Computed values

We ran RPBE on r2SCAN geometries on solute W atoms in ruthenium monosilicide (Pm-3m) (rich limits from the elemental reference phases or the onset of spontaneous vacancy formation, neglecting secondary compound phases) (remark: the same calculation in r2SCAN missed its lab check; may not be converged with the cell's size; this route is in doubt) and found that its Ru-rich equilibrium activation enthalpy of diffusion via V_Ru, with its most stable site as the zero of energy is 4.58 eV, its equilibrium activation energy Q for diffusion via Si vacancies in the Ru-rich limit, measured from its lowest-energy site is 4.56 eV, its equilibrium activation energy Q for diffusion via Ru vacancies in the Si-rich limit, measured from its lowest-energy site is 4.11 eV and its Si-rich equilibrium activation enthalpy of diffusion via V_Si, with its most stable site as the zero of energy is 5.97 eV. When solute Co atoms in Ru$_{2}$Al$_{3}$ (I4/mmm) (rich limits from the elemental reference phases or the onset of spontaneous vacancy formation, neglecting secondary compound phases) is calculated with r2SCAN (remark: this method missed its lab check; this route is in doubt), the Ru-rich equilibrium activation enthalpy of diffusion via V_Ru, with its most stable site as the zero of energy is 6.03 eV, the equilibrium activation energy Q for diffusion via Al vacancies in the Ru-rich limit, measured from its lowest-energy site is 2.91 eV, the equilibrium activation energy Q for diffusion via Ru vacancies in the Al-rich limit, measured from its lowest-energy site is 3.82 eV and the Al-rich equilibrium activation enthalpy of diffusion via V_Al, with its most stable site as the zero of energy is 7.09 eV.